Computed values

At the optB88-vdW//rev-vdW-DF2 level, CH₃CHOH* on Ir(111) with C5H5 preadsorbed at 1.9 nm⁻² (1.61 nm² cell) (remark: the same calculation in rev-vdW-DF2 missed its lab check on clean surfaces; the layer has a lower arrangement that the search missed; the clean surface's cell may differ in width) shows a shift in adsorption energy vs. the clean surface (positive if weaker) of 0.11 eV.
According to rev-vdW-DF2, CH₂OH on the (0001) face of ruthenium precovered by N,N′-dimethylacetamidinate at 3.1 per nm² (1.59 nm² cell, Me-amd: N,N'-dimethylacetamidinate) (remark: this method missed its lab check on clean surfaces; the clean surface's cell may differ in width) has a shift in adsorption energy vs. the clean surface (positive if weaker) of 0.47 eV.
According to r²SCAN+rVV10//rev-vdW-DF2, SiH4 adsorbed on Ni/Si-terminated NiSi(111) precovered with 1.7 CH2CHCH2 per nm² (1.16 nm² cell) (remark: the same calculation in rev-vdW-DF2 missed its lab check on clean surfaces; it may split as it lands; it binds differently on the clean surface) has a shift in adsorption energy vs. the clean surface (positive if weaker) of -0.14 eV.
At the r²SCAN+rVV10//rev-vdW-DF2 level, Mo((CH3)3CN)2(N(CH3)2)2 adsorbed on Mo(321) precovered with 9.0 NH per nm² (1.67 nm² cell) (remark: the same calculation in rev-vdW-DF2 missed its lab check on clean surfaces; the layer rearranges into a higher form than its reference, and a lower one may exist; it may split as it lands; an adsorbed state may be short-lived; the search may have missed a lower arrangement of the layer) shows a shift in adsorption energy vs. the clean surface (positive if weaker) of 2.81 eV.
According to optB88-vdW//rev-vdW-DF2, SiHCl₃ on Si-terminated C54 TiSi₂(111) with 13.2 preadsorbed F atoms per nm² (1.36 nm² cell) (remark: the same calculation in rev-vdW-DF2 missed its lab check on clean surfaces; the surface itself rearranges; the layer rearranges into a lower form than its reference; a pose with a barely broken bond is lower; an adsorbed state may be short-lived; the search may have missed a lower arrangement of the layer; may include a further rebuilding of the surface; the layer is metastable) has a shift in adsorption energy vs. the clean surface (positive if weaker) of -0.08 eV.
At the optB88-vdW//rev-vdW-DF2 level, CH₃ adsorbed on Rh(111) precovered with 1.3 hfac per nm² (1.57 nm² cell, hfac: hexafluoroacetylacetonate) (remark: the same calculation in rev-vdW-DF2 missed its lab check on clean surfaces; the clean surface's cell may differ in width) shows a shift in adsorption energy vs. the clean surface (positive if weaker) of -0.14 eV.